Crystal & Symmetry & System & Theory & Result \\
\hline
Pt$_5$PbSi (platinum lead silicide) & P4/mmm, #123 & neutral vacant Pt site (11-fold site), periodic cell with 28 atoms & r2SCAN & largest shift of a host atom 0.183 Å \\
La$_2$PdGa$_{10}$ intermetallic & - & thin film exposing the (101) face, slab thickness of about 13 Å, indexed in the ordered cell, Ga atoms nearest the surface replaced with Ge & HSE12s & computed band gap 0.00 eV \\
Mg$_5$Rh$_4$Ga$_2$ intermetallic & P$\bar{1}$, #2 & (001) face, d$_{slab}$ = 22.4 Å & r²SCAN+D3(BJ)-ATM+SOC & work function 4.37 eV \\
YScIrZn intermetallic & - & thin film exposing the (110) face, thickness ~10 Å, Zr replacing the outermost Sc atoms & optB88-vdW & work function 2.88 eV \\